At the Quantum ESPRESSO (PBE, equivalent core) level, the Si–O–Si dimer capped by HO– on the left and –CCH on the right under +1.5% applied strain shows an O 1s BE shift of -0.29 eV and a shift in 2p binding energy of the Si atom on the right of 1.53 eV.